Simulation summary

Q: What does HSE give for Ti3NbNi4 (I4mm, #107)?
A: The density of electronic states g(E) within roughly 0.4 eV on either side of the Fermi level is 0.541 states/eV per atom and the alloy formation enthalpy from the P4/nmm parent compounds TiNi and NbNi is -29.47 meV/atom.

Task: estimate the LDA result for Ir_Sc^{0} in Sc2IrCrO8 (Cmmm, #65) (calculated in a cell of 24 atoms).
Answer: density of electronic states g(E) within roughly 0.4 eV on either side of the Fermi level 0.500 states/eV per atom, degree of spin polarisation around E_F 21.18 %, total magnetization of the cell 2.777 μ_B and maximum local spin moment 1.622 μ_B

Task: estimate the r2SCAN+SOC result for Zr_La in Rb2LaOsO6 (Fm-3m, #225) (1/4 substitution).
Answer: density of electronic states g(E) within roughly 0.4 eV on either side of the Fermi level 0.434 states/eV per atom

Q: What does r²SCAN give for V_W^{0} in WNi6Ga (P4/mmm, #123) (calculated in a cell of 32 atoms)?
A: The density of electronic states g(E) within roughly 0.4 eV on either side of the Fermi level is 0.709 states/eV per atom.

Task: estimate the r2SCAN+SOC result for Mg_Ca in CaNbPd6 (P4/mmm, #123) (1/4 substitution).
Answer: density of electronic states g(E) within roughly 0.4 eV on either side of the Fermi level 0.407 states/eV per atom

Task: estimate the r²SCAN result for a neutral Pd vacancy (14-fold site) in YPd8Cu4 (C2/m) (26-atom cell).
Answer: density of electronic states g(E) within roughly 0.4 eV on either side of the Fermi level 0.723 states/eV per atom

Task: estimate the r²SCAN result for V_S^{0} in Ti4InN2S (P-6m2, #187) (calculated in a cell of 32 atoms).
Answer: density of electronic states g(E) within roughly 0.4 eV on either side of the Fermi level 0.553 states/eV per atom

Q: What does r2SCAN+D3(BJ) give for W2V2S5Se3 (P3m1, #156)?
A: The density of electronic states g(E) within roughly 0.4 eV on either side of the Fermi level is 0.168 states/eV per atom, the degree of spin polarisation around E_F is -43.18 % and the maximum local spin moment is 0.974 μ_B.

Q: What does BEEF-vdW give for Ti11PbAu4 (I41/amd, #141) (distant dopant pair)?
A: The density of electronic states g(E) within roughly 0.4 eV on either side of the Fermi level is 1.163 states/eV per atom.

Task: estimate the r2SCAN+rVV10 result for W_Ti in HfZr2TiN4 (P-6m2, #187) (1/4 substitution).
Answer: density of electronic states g(E) within roughly 0.4 eV on either side of the Fermi level 0.306 states/eV per atom

Q: What does GGA-PBEsol give for TaCo2Al5 (P2/m)?
A: The density of electronic states g(E) within roughly 0.4 eV on either side of the Fermi level is 0.612 states/eV per atom.

Task: estimate the GGA-PBEsol result for Pt3Al4 (C2/m, #12).
Answer: density of electronic states g(E) within roughly 0.4 eV on either side of the Fermi level 0.298 states/eV per atom

Task: estimate the r2SCAN+SOC result for Hf_i^{0} in Hf2Ti4In2C (I4/mmm, #139) (calculated in a cell of 36 atoms).
Answer: density of electronic states g(E) within roughly 0.4 eV on either side of the Fermi level 0.837 states/eV per atom

Task: estimate the WC result for Sc3GaO (Pmmm).
Answer: density of electronic states g(E) within roughly 0.4 eV on either side of the Fermi level 0.577 states/eV per atom

Q: What does GGA-PBEsol give for Co substituting for Pt (site 2 of 3) in FePt5 (C2/m) (1 in 40)?
A: The density of electronic states g(E) within roughly 0.4 eV on either side of the Fermi level is 1.046 states/eV per atom and the maximum local spin moment is 3.167 μ_B.

Task: estimate the r2SCAN+SOC result for a neutral Nb vacancy in Ta3NbC2N2 (P-6m2) (32-atom cell).
Answer: density of electronic states g(E) within roughly 0.4 eV on either side of the Fermi level 0.397 states/eV per atom